Simulation summary

r2SCAN+U+rVV10 run on monoclinic MnInBrCl2 [P2_1/m, monoclinic] finished: E_hull = 71 meV/atom, ρ = 3.73 g/cm3
r2SCAN run on tetragonal CaYZn2 [P4/mmm, tetragonal] finished: EFG Vzz (Ca) = 1.56 ×10²¹ V/m², (Vxx − Vyy)/Vzz at the Ca site = 0.00, absolute value of the nuclear quadrupole coupling constant of calcium = 1.54 MHz, highest ν_NQR(Ca) = 0.330 MHz, EFG Vzz (Y) = -2.80 ×10²¹ V/m², (Vxx − Vyy)/Vzz at the Y site = 0.00
r2SCAN+rVV10 shifted to the HSE06 gap run on Ge4As2Te7 [R-3m] finished: long-wavelength limit of the optical refractive index n∞ = 8.09, ε_inf = 65.4, RI at 589 nm = 4.09, double refraction at long wavelengths = 0.735, Δn(589 nm) = 0.254, lowest photon energy with direct absorption coefficient α_dir ≥ 1 μm⁻¹ = 0.46 eV
r2SCAN+rVV10 shifted to the HSE06 gap run on Rb3BiPu2Se6 [C2/m] finished: computed absorption onset energy minus bandgap = 0.14 eV, lowest photon energy with direct absorption coefficient α_dir ≥ 10 μm⁻¹ = 4.11 eV, α_dir(589 nm) = 0.00 per μm, photovoltaic efficiency limit of a 0.5 μm film from direct optical transitions = 6.2 %
r2SCAN run on triclinic Na2AgCuF8 [P-1, triclinic] finished: formation energy from the elements = -1.99 eV atom⁻¹
r2SCAN run on monoclinic Zr2CoCu [P2_1/m, monoclinic] finished: occupation n_4d per Zr atom = 3.2, Zr 4d-band center vs. EF (occupied states) = -2.05 eV, occupation n_3d per Co atom = 7.9, Co 3d-band center vs. EF (occupied states) = -1.87 eV, occupation n_3d per Cu atom = 9.6, Cu 3d-band center vs. EF (occupied states) = -3.69 eV
HSE06 run on C15H19NO5 [P-1] finished: computed electronic band gap = 3.63 eV
r2SCAN run on monoclinic Cu3In3Ta2S8 [C2, monoclinic] finished: computed direct gap Eg,dir with spin-orbit coupling included = 2.19 eV